Relaxed structures from a DFT study of S on C's site at the 30° Shockley partial in C (Fd-3m)

They can include metastable forms and reference structures, such as a clean host or a free molecule. Learned potentials proposed many of the starting structures, and made any amorphous part.

The defect in the dipole's cell (C575S, charge +1, net moment 1 μB), relaxed in r2SCAN:
576
Lattice="13.4648 -12.3769 0.6472 12.7765 12.3769 -0.4994 0 0 10.0687" pbc="T T T"
C 7.864 5.914 -0.177
C 10.815 3.851 -0.056
C 16.62 4.383 -0.078
C 12.261 5.908 -0.05
C 16.611 5.913 -0.086
C 9.338 6.426 -0.104
C 18.056 6.431 -0.128
C 9.361 7.976 -0.078
C 9.401 1.782 -0.025
C 13.772 1.801 0.007
C 10.847 2.309 -0.019
C 15.207 2.322 -0.016
C 15.18 3.861 -0.046
C 12.269 4.367 -0.044
C 13.715 6.421 -0.047
C 13.726 7.96 -0.03
C 10.835 8.485 -0.031
C 15.175 8.47 -0.04
C 10.888 10.029 0.028
C 15.199 10.01 -0.003
C 12.348 10.545 0.044
C 8.115 -0.293 0.132
C 9.506 0.237 0.074
S 19.929 -2.145 0.247
C 8.141 -1.855 0.205
C 6.736 -3.943 0.312
C 6.735 -2.456 0.303
C 5.281 -4.43 0.375
C 19.867 -3.928 0.362
C 3.855 -1.86 0.47
C 3.887 -0.282 0.562
C 2.507 0.251 0.627
C 21.611 -1.745 0.73
C 2.63 1.816 0.744
C 25.888 -0.262 0.772
C 24.47 0.268 0.812
C 4.13 2.317 0.805
C 21.564 -0.202 0.911
C 4.161 3.864 0.862
C 21.672 2.388 0.998
C 21.683 3.911 1.011
C 5.644 4.358 0.975
C 7.13 6.438 1.046
C 20.236 1.9 1.117
C 8.609 3.842 1.139
C 18.788 4.41 1.109
C 18.783 5.93 1.106
C 6.026 -0.437 1.202
C 7.182 1.745 1.154
C 15.944 1.813 1.243
C 8.638 2.294 1.186
C 17.373 2.343 1.198
C 13.003 3.854 1.224
C 17.351 3.878 1.168
C 10.073 4.363 1.181
C 14.449 4.37 1.214
C 10.069 5.91 1.174
C 14.44 5.907 1.207
C 11.533 6.422 1.205
C 15.887 6.422 1.186
C 11.551 7.966 1.228
C 15.893 7.954 1.197
C 13.011 8.479 1.242
C 14.57 -0.255 1.326
C 18.878 -0.176 1.318
C 11.654 0.252 1.33
C 15.999 0.27 1.298
C 11.591 1.795 1.264
C 13.034 2.313 1.255
C 13.05 10.022 1.289
C 14.501 10.537 1.286
C 11.753 -10.54 1.391
C 13.209 -10.027 1.39
C 13.24 -8.484 1.431
C 14.702 -7.974 1.446
C 11.785 -4.376 1.448
C 13.229 -3.86 1.436
C 13.192 -2.318 1.402
C 10.284 -1.816 1.415
C 14.631 -1.798 1.391
C 10.224 -0.272 1.358
C 7.346 0.202 1.35
C 10.351 -7.96 1.472
C 10.352 -6.428 1.48
C 14.71 -6.43 1.462
C 11.799 -5.914 1.459
C 16.175 -5.919 1.491
C 16.162 -4.37 1.477
C 8.885 -3.883 1.495
C 17.628 -3.847 1.516
C 8.859 -2.346 1.463
C 17.572 -2.297 1.463
C 20.225 0.427 1.479
C 19.119 -6.452 1.617
C 7.456 -5.937 1.56
C 7.45 -4.418 1.556
C 6.01 -1.91 1.551
C 18.997 -1.7 1.574
C 20.616 -4.371 1.697
C 4.56 -3.917 1.658
C 4.575 -2.394 1.674
C 22.113 -3.874 1.821
C 4.739 0.213 1.795
C 22.213 -2.327 1.935
C 1.789 -0.271 1.869
C 0.371 0.259 1.908
C 23.674 -1.821 1.967
C 23.761 -0.25 2.063
C 22.38 0.293 2.13
C 4.865 1.765 2.059
C 22.398 1.863 2.208
C 6.386 2.247 2.303
C 6.386 3.823 2.285
C 20.96 4.423 2.293
C 7.863 5.916 2.344
C 19.505 2.449 2.363
C 19.504 3.936 2.354
C 7.86 4.353 2.357
C 16.623 4.382 2.439
C 16.613 5.914 2.431
C 9.336 6.426 2.417
C 18.058 6.43 2.389
C 9.356 7.976 2.444
C 18.112 0.307 2.535
C 9.393 1.781 2.495
C 13.775 1.801 2.524
C 18.092 1.858 2.46
C 10.844 2.307 2.5
C 15.211 2.322 2.501
C 10.813 3.85 2.462
C 15.182 3.86 2.471
C 12.268 4.366 2.474
C 12.261 5.908 2.468
C 13.715 6.421 2.471
C 13.728 7.962 2.488
C 10.833 8.485 2.492
C 15.18 8.473 2.477
C 15.212 10.015 2.513
C 13.916 -10.55 2.635
C 12.454 -1.805 2.649
C 12.4 -0.261 2.596
C 16.721 -0.236 2.581
C 9.466 0.239 2.605
C 13.832 0.258 2.575
C 10.89 10.031 2.558
C 12.347 10.545 2.573
C 11.054 -10.01 2.679
C 15.388 -10.035 2.657
C 11.072 -8.474 2.711
C 15.424 -8.492 2.706
C 12.522 -7.965 2.7
C 12.527 -6.426 2.713
C 13.981 -5.914 2.715
C 9.615 -4.388 2.741
C 13.966 -4.373 2.704
C 11.053 -3.866 2.707
C 15.42 -3.856 2.714
C 11.021 -2.326 2.674
C 15.377 -2.314 2.673
C 8.118 -1.836 2.727
C 16.819 -1.783 2.68
C 8.023 -0.301 2.66
C 16.899 -7.988 2.753
C 8.183 -6.438 2.795
C 16.91 -6.435 2.769
C 9.627 -5.919 2.752
C 18.383 -5.924 2.835
C 18.381 -4.359 2.816
C 6.717 -3.9 2.833
C 6.702 -2.355 2.824
C 5.279 -4.421 2.893
C 19.861 -3.831 2.89
C 19.877 -2.263 2.888
C 3.89 -1.859 2.986
C 21.432 -1.772 3.141
C 3.992 -0.301 3.067
C 2.554 0.246 3.127
C 20.275 0.428 3.18
C 25.879 -0.262 3.304
C 21.595 -0.218 3.34
C 24.461 0.271 3.343
C 2.642 1.811 3.256
C 4.135 2.309 3.317
C 4.164 3.861 3.376
C 20.258 1.902 3.541
C 21.68 2.398 3.498
C 21.687 3.916 3.523
C 5.645 4.357 3.491
C 18.788 4.412 3.637
C 18.783 5.931 3.631
C 7.123 6.445 3.561
C 7.16 1.738 3.681
C 8.631 2.288 3.706
C 17.371 2.346 3.722
C 8.604 3.839 3.657
C 13.003 3.854 3.74
C 17.349 3.881 3.692
C 10.071 4.361 3.699
C 14.449 4.371 3.73
C 10.066 5.909 3.691
C 14.44 5.907 3.723
C 11.532 6.422 3.723
C 15.886 6.421 3.703
C 11.548 7.965 3.745
C 15.891 7.952 3.716
C 14.567 -0.255 3.85
C 18.966 -0.2 3.761
C 11.657 0.252 3.838
C 15.994 0.269 3.824
C 11.593 1.795 3.779
C 15.943 1.814 3.766
C 13.034 2.314 3.771
C 13.011 8.478 3.76
C 13.051 10.022 3.805
C 14.505 10.537 3.801
C 11.752 -10.539 3.914
C 13.208 -10.025 3.911
C 13.239 -8.483 3.949
C 13.191 -2.318 3.918
C 10.285 -1.816 3.926
C 14.631 -1.799 3.908
C 10.231 -0.271 3.865
C 7.269 0.201 3.935
C 10.353 -7.957 3.989
C 14.702 -7.973 3.964
C 10.354 -6.426 3.998
C 14.711 -6.429 3.979
C 11.799 -5.913 3.976
C 16.175 -5.917 4.008
C 11.785 -4.376 3.965
C 16.165 -4.369 3.994
C 8.885 -3.884 4.006
C 13.229 -3.86 3.953
C 17.631 -3.845 4.031
C 8.86 -2.346 3.974
C 17.6 -2.294 3.979
C 19.078 -1.74 4.016
C 19.119 -6.451 4.132
C 7.456 -5.937 4.069
C 7.451 -4.418 4.063
C 20.6 -4.363 4.205
C 4.556 -3.921 4.181
C 4.565 -2.401 4.21
C 5.984 -1.907 4.161
C 22.084 -3.867 4.332
C 22.119 -2.315 4.408
C 1.8 -0.272 4.377
C 4.66 0.219 4.379
C 0.381 0.259 4.415
C 23.617 -1.814 4.465
C 5.97 -0.434 4.525
C 23.699 -0.249 4.589
C 22.258 0.299 4.649
C 4.844 1.775 4.588
C 22.357 1.855 4.724
C 6.378 2.259 4.823
C 6.382 3.827 4.803
C 20.961 4.415 4.81
C 19.536 2.35 4.875
C 19.522 3.894 4.867
C 7.858 4.355 4.874
C 7.858 5.918 4.858
C 16.611 5.914 4.948
C 9.331 6.43 4.93
C 18.056 6.431 4.906
C 18.206 0.301 5.029
C 9.401 1.782 5.009
C 13.771 1.801 5.041
C 18.115 1.835 4.967
C 10.847 2.309 5.016
C 15.206 2.323 5.017
C 10.814 3.851 4.978
C 15.179 3.862 4.988
C 12.268 4.367 4.991
C 16.619 4.385 4.956
C 12.26 5.907 4.984
C 13.714 6.42 4.988
C 9.345 7.982 4.954
C 13.725 7.96 5.005
C 10.823 8.487 5.003
C 15.175 8.47 4.995
C 15.2 10.01 5.033
C 13.92 -10.55 5.15
C 12.391 -0.261 5.113
C 16.759 -0.242 5.081
C 9.506 0.237 5.108
C 13.822 0.258 5.091
C 10.862 10.03 5.06
C 12.337 10.546 5.079
C 11.038 -10.019 5.197
C 15.391 -10.037 5.172
C 11.065 -8.478 5.229
C 15.425 -8.493 5.221
C 12.519 -7.968 5.218
C 12.525 -6.428 5.23
C 13.979 -5.915 5.232
C 13.965 -4.373 5.22
C 11.051 -3.866 5.224
C 15.418 -3.857 5.228
C 11.016 -2.325 5.19
C 15.378 -2.313 5.184
C 8.141 -1.855 5.239
C 12.448 -1.805 5.164
C 16.83 -1.786 5.185
C 8.115 -0.293 5.166
C 16.899 -7.99 5.269
C 8.181 -6.437 5.312
C 16.909 -6.437 5.285
C 9.625 -5.919 5.269
C 9.612 -4.387 5.258
C 18.376 -4.361 5.331
C 6.737 -3.943 5.346
C 6.735 -2.456 5.337
C 18.38 -5.925 5.351
C 5.282 -4.43 5.409
C 19.851 -3.829 5.405
C 19.849 -2.252 5.381
C 3.856 -1.86 5.506
C 3.888 -0.282 5.597
C 21.377 -1.769 5.658
C 2.507 0.251 5.662
C 25.882 -0.263 5.807
C 24.462 0.267 5.846
C 2.63 1.815 5.779
C 4.13 2.316 5.839
C 21.505 -0.219 5.918
C 4.16 3.863 5.896
C 21.667 2.387 6.032
C 21.681 3.91 6.045
C 5.643 4.358 6.009
C 20.229 1.904 6.15
C 18.787 4.412 6.143
C 18.783 5.93 6.141
C 7.12 6.443 6.076
C 6.027 -0.437 6.236
C 7.182 1.744 6.188
C 8.638 2.294 6.22
C 17.369 2.348 6.227
C 8.609 3.841 6.172
C 17.349 3.881 6.2
C 10.072 4.364 6.214
C 14.449 4.371 6.248
C 10.066 5.912 6.206
C 14.44 5.908 6.241
C 11.531 6.423 6.238
C 15.887 6.422 6.22
C 15.893 7.954 6.231
C 18.881 -0.2 6.332
C 15.994 0.272 6.325
C 11.591 1.795 6.298
C 15.942 1.815 6.274
C 13.033 2.314 6.289
C 13.003 3.854 6.258
C 11.545 7.967 6.259
C 13.008 8.479 6.275
C 13.045 10.023 6.319
C 14.5 10.537 6.318
C 11.75 -10.542 6.426
C 13.207 -10.028 6.425
C 13.186 -2.318 6.43
C 10.284 -1.816 6.449
C 14.621 -1.8 6.416
C 10.224 -0.272 6.392
C 14.565 -0.254 6.355
C 7.346 0.202 6.385
C 11.653 0.252 6.363
C 13.239 -8.485 6.465
C 10.35 -7.96 6.507
C 14.701 -7.975 6.48
C 10.352 -6.428 6.515
C 14.709 -6.432 6.496
C 11.798 -5.914 6.493
C 16.172 -5.921 6.524
C 11.783 -4.377 6.482
C 16.157 -4.373 6.509
C 8.885 -3.883 6.529
C 13.226 -3.86 6.468
C 17.618 -3.85 6.543
C 8.859 -2.346 6.497
C 17.572 -2.3 6.484
C 19.034 -1.749 6.508
C 20.209 0.43 6.497
C 19.116 -6.453 6.649
C 7.456 -5.937 6.594
C 7.45 -4.418 6.59
C 6.01 -1.91 6.585
C 20.593 -4.366 6.716
C 4.56 -3.917 6.693
C 4.576 -2.394 6.708
C 22.079 -3.869 6.847
C 4.739 0.213 6.83
C 22.107 -2.325 6.919
C 1.787 -0.271 6.903
C 0.369 0.259 6.941
C 23.617 -1.82 6.974
C 23.739 -0.256 7.088
C 4.865 1.765 7.093
C 22.354 0.273 7.152
C 22.387 1.852 7.238
C 6.385 2.247 7.337
C 6.385 3.822 7.318
C 20.958 4.422 7.327
C 19.499 2.45 7.394
C 19.501 3.936 7.388
C 7.86 4.351 7.388
C 7.862 5.911 7.37
C 9.334 6.428 7.446
C 18.058 6.43 7.423
C 18.095 0.31 7.537
C 9.393 1.781 7.529
C 18.084 1.859 7.481
C 10.844 2.307 7.534
C 15.209 2.322 7.534
C 10.812 3.85 7.495
C 15.181 3.861 7.505
C 12.268 4.366 7.507
C 16.622 4.382 7.473
C 12.26 5.908 7.5
C 16.613 5.914 7.465
C 13.715 6.421 7.504
C 9.351 7.981 7.469
C 13.727 7.962 7.521
C 10.827 8.486 7.519
C 15.18 8.473 7.51
C 15.211 10.015 7.546
C 12.398 -0.261 7.63
C 16.703 -0.235 7.602
C 9.466 0.239 7.639
C 13.829 0.259 7.607
C 13.774 1.801 7.558
C 10.872 10.03 7.571
C 12.338 10.546 7.593
C 13.914 -10.551 7.669
C 11.048 -10.016 7.711
C 15.387 -10.036 7.691
C 11.069 -8.477 7.745
C 15.422 -8.494 7.74
C 12.519 -7.968 7.734
C 12.524 -6.429 7.747
C 13.977 -5.917 7.748
C 13.961 -4.376 7.736
C 11.053 -3.866 7.741
C 15.409 -3.859 7.742
C 11.02 -2.326 7.708
C 15.352 -2.315 7.69
C 12.452 -1.805 7.682
C 16.774 -1.787 7.68
C 8.023 -0.301 7.694
C 16.897 -7.99 7.787
C 8.183 -6.439 7.829
C 16.906 -6.439 7.802
C 9.626 -5.92 7.786
C 9.615 -4.388 7.775
C 18.366 -4.368 7.843
C 8.118 -1.836 7.761
C 18.376 -5.929 7.867
C 5.279 -4.421 7.927
C 6.717 -3.9 7.868
C 19.837 -3.837 7.911
C 6.702 -2.355 7.859
C 19.8 -2.265 7.851
C 3.889 -1.859 8.019
C 3.992 -0.302 8.101
C 21.393 -1.774 8.185
C 2.554 0.246 8.161
C 20.254 0.42 8.202
C 25.874 -0.263 8.332
C 2.641 1.81 8.29
C 21.572 -0.228 8.377
C 24.454 0.268 8.371
C 4.135 2.308 8.351
C 4.163 3.859 8.41
C 21.674 2.39 8.529
C 5.644 4.355 8.524
C 20.248 1.895 8.573
C 21.684 3.912 8.557
C 7.128 6.43 8.586
C 18.91 -0.185 8.747
C 7.16 1.737 8.715
C 8.631 2.288 8.74
C 8.605 3.838 8.69
C 17.349 3.879 8.725
C 10.071 4.361 8.731
C 18.787 4.41 8.671
C 10.067 5.909 8.723
C 18.783 5.93 8.665
C 15.886 6.421 8.738
C 15.891 7.952 8.75
C 11.593 1.795 8.814
C 15.941 1.814 8.799
C 13.034 2.314 8.806
C 17.369 2.344 8.752
C 13.003 3.854 8.775
C 14.449 4.37 8.765
C 14.44 5.907 8.757
C 11.532 6.422 8.755
C 11.549 7.966 8.775
C 13.011 8.478 8.79
C 13.049 10.022 8.833
C 14.503 10.537 8.831
C 11.748 -10.542 8.945
C 13.206 -10.027 8.944
C 14.623 -1.799 8.939
C 18.875 -1.707 8.86
C 10.231 -0.271 8.899
C 14.562 -0.254 8.883
C 11.657 0.252 8.873
C 15.988 0.271 8.854
C 13.237 -8.485 8.983
C 10.351 -7.96 9.022
C 14.7 -7.975 8.998
C 10.352 -6.428 9.032
C 14.707 -6.432 9.013
C 11.798 -5.914 9.011
C 16.17 -5.921 9.041
C 11.784 -4.377 9
C 16.153 -4.374 9.025
C 8.886 -3.884 9.04
C 13.227 -3.86 8.987
C 17.608 -3.848 9.049
C 8.861 -2.346 9.009
C 13.188 -2.318 8.953
C 17.511 -2.294 8.962
C 10.286 -1.816 8.961
C 7.269 0.201 8.969
C 7.456 -5.938 9.104
C 7.451 -4.418 9.097
C 19.117 -6.456 9.163
C 20.61 -4.388 9.219
C 4.555 -3.921 9.215
C 4.565 -2.401 9.244
C 5.984 -1.907 9.195
C 22.1 -3.874 9.369
C 22.174 -2.319 9.449
C 1.799 -0.272 9.408
C 4.659 0.219 9.413
C 0.38 0.259 9.447
C 23.643 -1.817 9.489
C 5.97 -0.434 9.559
C 23.706 -0.249 9.618
C 4.844 1.775 9.622
C 22.264 0.3 9.682
C 22.358 1.855 9.756
C 6.383 3.827 9.837
C 20.961 4.412 9.844
C 6.378 2.258 9.858
C 19.536 2.343 9.91
C 19.522 3.891 9.902
C 7.86 4.353 9.908
C 18.113 1.833 10.001
C 12.392 -0.261 10.149
C 16.75 -0.24 10.116
C 13.824 0.258 10.128
C 18.193 0.3 10.058
C 13.919 -10.55 10.183
C 11.038 -10.019 10.23
C 15.39 -10.037 10.206
C 11.018 -2.325 10.226
C 15.371 -2.312 10.222
C 12.451 -1.805 10.201
C 16.81 -1.78 10.212
C 11.065 -8.479 10.263
C 15.424 -8.494 10.255
C 12.519 -7.969 10.252
C 16.899 -7.992 10.303
C 8.181 -6.438 10.346
C 12.525 -6.428 10.265
C 16.906 -6.439 10.319
C 9.625 -5.92 10.304
C 13.979 -5.916 10.267
C 9.613 -4.387 10.293
C 13.964 -4.374 10.256
C 11.051 -3.866 10.259
C 15.417 -3.857 10.264
C 18.378 -5.932 10.383
C 18.364 -4.366 10.361
